DFT results

Compound & System & Method & Remark & Oxygen-17 quadrupolar coupling C_Q [MHz] & EFG asymmetry parameter η \\
\hline
amorphous In-Zn-O with In:Zn = 1:2 & O atom (bonded to 1 In and 3 Zn; 3.88 Å from the defect) at two interstitial H from a split H2 (charge 0; as one H on metal and a hydroxyl; the metals nearest to either H are Zn at 1.6 Å, Zn at 2.4 Å, Zn at 2.4 Å, Zn at 2.5 Å and In at 2.6 Å) & r2SCAN & such values missed their lab check; a learned potential made the glass & -2.95 & 0.63 \\